Q: What does DFT (PBEsol) give for MoAu₂ intermetallic in Cmcm?
A: The V/N is 16.3 Å3/atom.